{"formula": "intermetallic FeRh5Ga2", "sg": "#139", "xc": "r2SCAN meta-GGA", "electric field gradient V_zz at Fe [×10²¹ V/m²]": -0.91, "asymmetry parameter of the electric field gradient at Fe": 0.00, "electric field gradient V_zz at Ga [×10²¹ V/m²]": -3.21, "asymmetry parameter of the electric field gradient at Ga": 0.00, "modulus of the gallium nuclear quadrupole coupling e²Qq/h [MHz]": 13.3, "highest-frequency Ga NQR line [MHz]": 6.64}
{"formula": "Ca2Mg2CuP3 (calcium magnesium copper phosphide)", "sg": "#194", "xc": "r2SCAN meta-GGA", "electric field gradient V_zz at Ca [×10²¹ V/m²]": -0.32, "asymmetry parameter of the electric field gradient at Ca": 0.00, "modulus of the calcium nuclear quadrupole coupling e²Qq/h [MHz]": 0.314, "highest-frequency Ca NQR line [MHz]": 0.067, "electric field gradient V_zz at Mg [×10²¹ V/m²]": 0.60, "asymmetry parameter of the electric field gradient at Mg": 0.00}
{"formula": "SrCuO2(O2)", "sg": "P-1", "xc": "r2SCAN meta-GGA", "electric field gradient V_zz at Sr [×10²¹ V/m²]": -7.89, "asymmetry parameter of the electric field gradient at Sr": 0.65, "modulus of the strontium nuclear quadrupole coupling e²Qq/h [MHz]": 58.2, "highest-frequency Sr NQR line [MHz]": 9.35, "electric field gradient V_zz at Cu [×10²¹ V/m²]": -10.3, "asymmetry parameter of the electric field gradient at Cu": 0.68}
{"formula": "Ta2GeB", "sg": "P63/mmc", "xc": "r2SCAN meta-GGA", "electric field gradient V_zz at Ta [×10²¹ V/m²]": -0.60, "asymmetry parameter of the electric field gradient at Ta": 0.00, "modulus of the tantalum nuclear quadrupole coupling e²Qq/h [MHz]": 46.1, "highest-frequency Ta NQR line [MHz]": 9.87, "electric field gradient V_zz at Ge [×10²¹ V/m²]": -12.9, "asymmetry parameter of the electric field gradient at Ge": 0.00}